DFT results

HfO2 (P21/c), baddeleyite structure, axes a < b < c, β = 100°, in tension along [10-1], other stresses relaxed / r²SCAN / true stress at 10.4% elongation 17.4 GPa / true stress at 11.2% elongation 17.1 GPa / true stress at 12.5% elongation 12.7 GPa
bare (110)-oriented molybdenum surface, ordered monolayer of the phosphonic acid C4H11O3P (R-PO(OH)2 → RPO3* + H2, R = butyl) / optB88-vdW on rev-vdW-DF2 geometries (remark: not checked against measurements; a small difference, which magnifies errors) / reaction energy ΔEr per molecule inserted into the monolayer (from 3.58 to 4.09 molecules/nm², negative if downhill) -3.2 eV / reaction energy ΔEr per molecule inserted into the monolayer (from 4.09 to 4.77 molecules/nm², negative if downhill) -3.2 eV
the aqueous half-reaction [VOF3(H2O)2] + e⁻ ⇌ [VOF3(H2O)]⁻ + H2O / PBE0-D3(BJ)/SMD//B3LYP-D4 with 12 explicit outer waters (remark: the method's mean absolute error on like measurements is 0.19 V) / standard reduction potential vs. SHE 1.21 V
In-Ga-Zn oxide (amorphous, 5:1:3 metal atomic ratio), Ga atom (bonded to 4 O; 3.85 Å from the defect) at interstitial H (charge -1; as H on metal; nearest metals In at 1.8 Å, In at 2.3 Å, In at 2.4 Å, Zn at 2.7 Å and In at 3.4 Å) / LAK on r2SCAN geometries (remark: such values missed their lab check; a learned potential made the glass; usually not the lowest form at this charge; includes a lasting rearrangement of the glass) / gallium-71 quadrupolar coupling C_Q -8.1 MHz
zircon-type hafnium(IV) silicate, point defect Vac(Si), total spin moment of 1 μB in the -3 charge state and 0 μB in the -4 charge state, with a metastable structure in the -4 charge state / DD-r2SCAN (remark: one charge is never the lowest (negative U); such values missed their lab check) / PL FWHM (0 K, electron capture, initial charge -3) 0.59 eV / full width at half maximum of the emission band at 0 K for hole capture at charge -4 0.55 eV
junction of two fcc Cu(111) electrodes with 12 F atoms per nm² between them, bottom-up layer sequence, 0° between close-packed rows, leads aligned with one another / r²SCAN (remark: an idealized interface) / Bader charge per area on the F (positive = electron loss) -9.0 e/nm²
the gas-phase dissociative ionization e⁻ + Rh(NH2)(chd) → Rh(NH2)⁺ + chd + 2 e⁻, chd: 1,3-cyclohexadiene / B2GP-PLYP-D3(BJ)//ωB97X-D3(BJ) (remark: not checked against measurements) / reaction threshold energy from thermochemistry at 0 K 10.95 eV
gaseous AsCl, name: arsenic monochloride / binary-encounter-Bethe (BEB) theory on Hartree-Fock orbitals with an ωB97M-V threshold (remark: not checked against measurements) / maximum total electron-impact ionization cross section 7.29 Å² / electron energy at which the ionization cross section peaks 60 eV
NO adsorbed on Si(111), with one CH3 on each top Si atom, coverage 0.87 per nm², intact / HSE06-D3//r2SCAN+rVV10 (remark: not checked against measurements; the gap nearly closes, so it's sensitive to the cell and method; at best metastable, as a reacted form is lower in r2SCAN+rVV10) / Ead (negative values indicate attraction to the surface) -0.09 eV
Co-doped (10-12)[1-210] symmetric tilt GB in hcp Ru, 1 solute atom per 0.69 nm² / PBEsol (remark: the same calculation in r2SCAN missed its lab check) / solute segregation energy to the lowest-energy site from a substitutional site in bulk Ru (negative if bound) -0.55 eV
glassy Si4O5N2, one He atom, at rest in the lowest-energy site of one cell, centered 2.86 Å from the nearest atom of the pristine glass, shortest contact He–O 2.87 Å / r2SCAN+rVV10 (remark: a learned potential made the glass) / Bader atomic charge Q(He) -0.01 e / largest shift in position of a host atom 0.01 Å / strain energy of the glass network 0.00 eV
lithium silver germanide LiAg2Ge (Fm-3m), r2SCAN lattice parameters and atomic positions / r2SCAN + Boltzmann transport with a constant mean free path (remark: this method missed its lab check) / single-band carrier concentration at 295 K from the absolute value of the mean RH 3.00 ×10²² cm⁻³ / ratio of Hall mobility to mean free path (in nm) at 295 K 1.77 cm²/(V s)
4H-carborundum, point defect Ni(Si), 4H polytype, charge -1, spin 3/2, on the hexagonal site of Si, about C3v symmetry, nucleus: Si with 4 C at 1.85 to 1.90 Å, 3.08 Å from the atom with the most spin, mean of 3 alike / r2SCAN on HSE06 geometries (remark: the isotropic part lacks core polarization) / isotropic ²⁹Si hyperfine parameter A_iso -0.81 MHz / A_dip(²⁹Si) (A∥ = A_iso + 2A_dip) -0.56 MHz
amorphous In-Zn-O with In:Zn = 1:2, O atom (bonded to 2 In and 2 Zn; 3.03 Å from the defect) at an O vacancy (charge 0; the missing O was bonded to 3 In and 1 Zn; nearest metals In at 1.2 Å, Zn at 2.1 Å, In at 2.3 Å, In at 3.1 Å and In at 3.2 Å) / HSE06 on r2SCAN geometries (remark: such values missed their lab check; a learned potential made the glass; the structure isn't a minimum in HSE06) / ¹⁷O quadrupolar coupling constant C_Q 3.15 MHz
zirconium palladium antimonide Zr2PdSb3 (P-4m2), r2SCAN lattice parameters and atomic positions / LAK + Boltzmann transport with a constant mean free path (remark: the same calculation in r2SCAN missed its lab check; so anisotropic that a polycrystal's value can lie far from the mean) / single-band carrier concentration at 295 K from the absolute value of the mean RH 1.87 ×10²² cm⁻³ / ratio of Hall mobility to mean free path (in nm) at 295 K 1.65 cm²/(V s)
(Al, Sb) co-doped rutile TiO2 with 1 Al and 1 Sb on Ti sites in 16 formula units, lowest arrangement found, stress-free, space group Fmm2, the ideal rutile cell's axes a ≤ b / PBEsol on r2SCAN+rVV10 geometries (remark: not checked against measurements) / average Born effective charge of Ti along the a axis 6.02 e / mean Born effective charge Z*bb of Ti 6.02 e / average c-axis Born charge of titanium 7.47 e / average Born effective charge of Sb along the a axis 5.89 e / mean Born effective charge Z*bb of Sb 5.89 e / average c-axis Born charge of antimony 5.37 e
cubic aluminum monophosphide, point defect S(P), +1 charge state, 1 × 10²⁰ defects per cm³, excluding phonon scattering by free carriers / r2SCAN + T-matrix and Boltzmann transport (remark: this method missed its lab check on dopants that give free carriers; the defect's scattering is probably a little low) / lattice thermal conductivity at 300 K with defect scattering from force-constant changes only 98.0 W/(m K)
interstitial O in amorphous In-Ga-Zn oxide (In:Ga:Zn = 1:1:2), mean over sites / HSE06 (relaxed in HSE06) (remark: a learned potential made the glass; not checked against measurements, and a related check on crystals missed) / U_eff -0.72 eV
second intermediate in the aqueous cleavage of the Si-O bond of Si(OH)3-OB(OH)3⁻ (a cluster model of borosilicate glass) by water, 3 further explicit waters, in pure water, associative path; at this point: adduct / ωB97M-V/SMD//B3LYP-D4 / Wiberg bond order (WBO) of the silicon–oxygen bond to the leaving group 0.39 / IAO charge on the central Si atom 1.87 e / IAO charge on the leaving O -0.74 e
C diffusion along the Σ5 (310)[001] symmetric tilt grain boundary in fcc Rh / RPBE (remark: the same calculation in r2SCAN missed its lab check) / diffusion activation energy along [001], including any defect formation 0.71 eV / diffusion activation energy along [1-30], including any defect formation 0.88 eV / activation energy difference relative to bulk diffusion, along the easiest direction -0.83 eV / effective boundary activation energy with segregation, Qgb + E_seg, minus the bulk activation energy (lowest-Q direction) -1.53 eV
an isolated pair of neutral Mg and Rb atoms, lowest electronic state found, relative to the separate atoms / scalar-relativistic CCSD(T) (remark: not checked against measurements) / E_int at R = 0.3 Å 3466.1 eV / E_int at R = 0.35 Å 2363.0 eV / E_int at R = 0.4 Å 1680.1 eV / E_int at R = 0.45 Å 1239.6 eV / E_int at R = 0.5 Å 938.0 eV / E_int at R = 0.6 Å 543.0 eV
isolated Kr⁰–Xe⁰ atom pair, interaction energy as a fraction of the bare internuclear repulsion, lowest state identified / scalar-relativistic r2SCAN (remark: this method missed its lab check on noble gases' repulsion below 80 eV) / Coulomb screening function at an internuclear distance of 0.7 Å 0.0246 / Coulomb screening function at an internuclear distance of 0.8 Å 0.0172 / Coulomb screening function at an internuclear distance of 0.9 Å 0.0124 / Coulomb screening function at an internuclear distance of 1 Å 0.00924 / Coulomb screening function at an internuclear distance of 1.1 Å 0.00707 / Coulomb screening function at an internuclear distance of 1.2 Å 0.00548
rutile SnO2 (P42/mnm), Ni on Sn's site, charge 0, atom: Sn with 6 O at 2.05 to 2.07 Å, 4.8 Å from the defect / PBEsol ΔSCF on r2SCAN geometries (remark: such values missed their lab check, which had only other elements) / Sn 3d XPS chemical shift relative to the defect-free host -0.03 eV
silicon loss from adsorbed SiCH2CHCH2 (SiCH2CHCH2* → CH2CHCH2* + Si*) on the Ni/Si-terminated NiSi(111) slab / harmonic transition-state theory on r2SCAN+rVV10//rev-vdW-DF2 (remark: the same calculation in rev-vdW-DF2 missed its lab check on barriers; a pose that displaces a surface atom is lower) / log10(kf/s⁻¹) at 200 °C 10.5 / log10(kf/s⁻¹) at 300 °C 11.1 / log10(kf/s⁻¹) at 400 °C 11.6